Computed values

Task: estimate the r2SCAN+rVV10 result for a single quintuple layer of In2Se2Te in the α-In2Se3 type with Se-In-Se-In-Te atomic sheets from the bottom (the polar form is the one with its fourfold metal below, uniform polarization reversal at fixed lattice, starting with the fourfold metal below and sixfold above, s is the path length over all atoms) (remark: not checked against measurements; rough, as the gap is nearly or fully closed).
Answer: ΔE at s = 2.72 Å 68.4 meV per 5-atom cell, ΔE at s = 3.12 Å 66.6 meV per 5-atom cell, ΔE at s = 3.52 Å 60.2 meV per 5-atom cell, ΔE at s = 3.91 Å 45.4 meV per 5-atom cell, ΔE at s = 4.29 Å 24.7 meV per 5-atom cell and ΔE at s = 4.68 Å 6.1 meV per 5-atom cell